Calculated properties

Compound & Case & Functional & Remark & Result \\
\hline
Al(111) (clean surface) & C atom (in C5H5; bonded to H and 2 C, and to Al of the surface) of the adsorbed product of the step CoCp2 → Co(C5H5)* + C5H5*, 0.91 nm⁻² coverage & r2SCAN ΔSCF on r2SCAN+rVV10 geometries & its lab check passed, but had no case like this; the product may have lower forms & C 1s BE (vs. EF, one-point calibration to experiment) 284.25 eV \\
W(110) (clean surface) & C atom (bonded to 3 H and Pt, and to W of the surface) of intact adsorbed Pt(MeCp)Me3, 0.88 nm⁻² coverage & PBEsol ΔSCF on r2SCAN+rVV10 geometries & its lab check passed, but had no case like this; partly dissociated, with a bond stretched by over 18%; at best metastable, as a reacted form is lower & C 1s BE (vs. EF, one-point calibration to experiment) 283.71 eV \\
fluorinated (001) surface of monoclinic HfO2 with a bridging F coverage of 7.6 nm⁻² & C atom (bonded to 2 H and C) of intact adsorbed C2H4, 0.95 nm⁻² coverage & r2SCAN ΔSCF on r2SCAN+rVV10 geometries & its lab check passed, but had no case like this; one of several forms of this termination; the surface is metastable, as it has a lower form & C 1s BE (vs. E_vac of the adsorbate-free surface, one-point calibration to experiment) 290.71 eV \\
Si0.5Ge0.5(100)-(2×1), with one Cl on each dimer atom & C atom (in C2H5; bonded to 2 H and C, and to Ge of the surface) of reacted GaEt3 (split into C4H10ClGa (with Cl from the slab, on Cl) and C2H5 (on Ge)), coverage 0.82 per nm² & r2SCAN ΔSCF on r2SCAN+rVV10 geometries & its lab check passed, but had no case like this; one random arrangement of the alloy; other products may be lower & C 1s BE (vs. E_vac of the adsorbate-free surface, one-point calibration to experiment) 289.46 eV \\
(101) surface of α-cristobalite SiO2 bearing 2.4 trimethylsiloxy and 2.4 OH groups per square nanometer & C atom (in a molecule with no bond to the surface; bonded to 2 H, N and C; one of 4 alike) of intact adsorbed Zr(NEtMe)4, 0.61 nm⁻² coverage & r2SCAN ΔSCF on r2SCAN+rVV10 geometries & its lab check passed, but had no case like this; one of several forms of this termination & C 1s BE (vs. E_vac of the adsorbate-free surface, one-point calibration to experiment) 290.18 eV \\
a-Al2O3 (7.2 OH/nm²) & C atom (in C16H41HfN4; bonded to 2 H, N and C; C-N 1.47 Å, C-C 1.53 Å) of reacted Hf(NEt2)4 (turned into C16H41HfN4 (with H from the slab, on O)), 0.45 nm⁻² coverage & HSE06 ΔSCF on r2SCAN+rVV10 geometries & its lab check passed, but had no case like this; one small patch, and a learned potential made the glass; the surface is metastable, as it has a lower form; other products may be lower & C 1s BE (vs. E_vac of the adsorbate-free surface, one-point calibration to experiment) 290.11 eV \\
(0001) surface of β-Si3N4 with NH2 and NH coverages of 6.0 and 6.0 nm⁻² & C atom (in a molecule with no bond to the surface; bonded to 2 C and Si) of intact adsorbed SiPh(OMe)3, 0.67 nm⁻² coverage & HSE06 ΔSCF on r2SCAN+rVV10 geometries & its lab check passed, but had no case like this; less sure, as electrons probably drifted into a level that the hole pulls down & C 1s BE (vs. E_vac of the adsorbate-free surface, one-point calibration to experiment) 288.98 eV \\
Ru(0001), with a quarter layer of O in hcp hollows (2×2) & C atom (bonded to 3 H and F) of intact adsorbed CH3F, coverage 0.99 per nm² & r2SCAN ΔSCF on r2SCAN+rVV10 geometries & its lab check passed, but had no case like this & C 1s BE (vs. EF, one-point calibration to experiment) 286.87 eV \\